Computed values

* Pd incorporated at one Si lattice site lying 4.2 Å under the mixed Ru/Si termination of CsCl-type RuSi(110): RPBE on rescaled rev-vdW-DF2 geometries (remark: the same calculation in rev-vdW-DF2 missed its lab check on pure metals) substitution energy (Pd taken from solid Pd, Si returned to solid Si) 2.28 eV
* substitutional Sn at the Ru site 4.2 Å below the Al/Ru-terminated RuAl(110) surface: BEEF-vdW on rescaled rev-vdW-DF2 geometries (remark: the same calculation in rev-vdW-DF2 missed its lab check on pure metals) substitution energy (Sn taken from solid α-Sn, Ru returned to solid Ru) 1.48 eV
* substitutional Zn at the Ti site 0.4 Å below the Si/Ti-terminated TiSi(210) surface, in the b < c < a setting: RPBE on rescaled rev-vdW-DF2 geometries (remark: the same calculation in rev-vdW-DF2 missed its lab check on pure metals) substitution energy (Zn taken from solid Zn, Ti returned to solid Ti) 1.37 eV, segregation energy (from the like site 5.1 Å deep, negative if this site is favored) -1.68 eV
* Ni substituting for one Al atom at a depth of 5.7 Å in Al-terminated NiAl(100): BEEF-vdW on rescaled rev-vdW-DF2 geometries (remark: the same calculation in rev-vdW-DF2 missed its lab check on pure metals; the clean slab may be magnetic) substitution energy (Ni taken from ferromagnetic solid Ni, Al returned to solid Al) 1.07 eV
* Ir on one Si site 0.3 Å below the Si-terminated C49-TiSi2(021) surface, axes a < c < b: RPBE on rescaled rev-vdW-DF2 geometries (remark: the same calculation in rev-vdW-DF2 missed its lab check on pure metals; the real surface would probably be partly covered by its own adatoms) substitution energy (Ir taken from solid Ir, Si returned to solid Si) 0.00 eV, segregation energy (from the like site 5.1 Å deep, negative if this site is favored) -0.08 eV
* Zr in place of one Co atom 3.0 Å below the Co/Si-terminated CoSi(100) surface: r2SCAN+rVV10 on rescaled rev-vdW-DF2 geometries (remark: the same calculation in rev-vdW-DF2 missed its lab check on pure metals; the slab may have a lower magnetic state; the clean slab may be magnetic) substitution energy (Zr taken from solid Zr, Co returned to ferromagnetic solid Co) 1.80 eV
* substitutional Zr at the Ti site 0.2 Å below the Si/Ti-terminated Ti5Si3(0001) surface: r2SCAN+rVV10 on rescaled rev-vdW-DF2 geometries (remark: the same calculation in rev-vdW-DF2 missed its lab check on pure metals; the slab may have a lower magnetic state) substitution energy (Zr taken from solid Zr, Ti returned to solid Ti) -0.13 eV, segregation energy (from the like site 5.1 Å deep, negative if this site is favored) -0.03 eV
* Rh(111) with one Rh atom 4.3 Å below the surface replaced by Nb: rev-vdW-DF2 (remark: this method missed its lab check on pure metals) substitution energy (Nb taken from solid Nb, Rh returned to solid Rh) -1.86 eV
* one H_N substitutional defect at 0.8 Å depth under the ε-TaN(10-11) surface with N termination, H sitting off-center within the vacancy, E_f of the vacancy included: RPBE on rescaled rev-vdW-DF2 geometries (remark: the same calculation in rev-vdW-DF2 missed its lab check on pure metals) substitution energy (H taken from gaseous ½ H2, N returned to gaseous NH3 minus 3/2 H2) 0.90 eV, segregation energy (from the like site 4.8 Å deep, negative if this site is favored) -1.55 eV
* substitutional Nb at a lattice site 0.7 Å below the stepped Mo(321) surface: BEEF-vdW on rescaled rev-vdW-DF2 geometries (remark: the same calculation in rev-vdW-DF2 missed its lab check on pure metals) substitution energy (Nb taken from solid Nb, Mo returned to solid Mo) -0.47 eV, segregation energy (from the like site 4.0 Å deep, negative if this site is favored) -0.10 eV
* Sn in place of one Si atom 2.7 Å below the Si-terminated hexagonal MoSi2(10-11) surface: BEEF-vdW on rescaled rev-vdW-DF2 geometries (remark: the same calculation in rev-vdW-DF2 missed its lab check on pure metals) substitution energy (Sn taken from solid α-Sn, Si returned to solid Si) 2.02 eV, segregation energy (from the like site 4.5 Å deep, negative if this site is favored) -0.18 eV
* Ge in place of one Ni atom 1.6 Å below the Ni/Si-terminated NiSi(010) surface, axes b < a < c, Ge relaxes off the site: RPBE on rescaled rev-vdW-DF2 geometries (remark: the same calculation in rev-vdW-DF2 missed its lab check on pure metals; metastable, as a structure with a displaced host atom lies lower) substitution energy (Ge taken from solid Ge, Ni returned to ferromagnetic solid Ni) 2.25 eV, segregation energy (from the like site 5.0 Å deep, negative if this site is favored) -0.81 eV